Calculated properties

bare Ru(0001), reaction HfCp(NMe2)3 → C11H22HfN3* + H* (by C-H scission; HfCp(NMe2)3 = (cyclopentadienyl)tris(dimethylamido)hafnium) at a full inhibitor layer of hexanethiol (bound by HexSH → C6H13S* + ½ H2; 5.7 per nm²), less one molecule per cell,, 1.57 nm² cell, gas at 10 Pa by transition-state theory on rev-vdW-DF2//r²SCAN+rVV10 (remark: not checked against measurements; from a constrained structure, not a true saddle; the final products' energy is unknown; with estimated vibrations) → log10 of the net rate per site in s⁻¹, ignoring competing reactions (150 °C) -60.9, log10 of the net rate per site in s⁻¹, ignoring competing reactions (250 °C) -50.6, log10 of the net rate per site in s⁻¹, ignoring competing reactions (350 °C) -43.6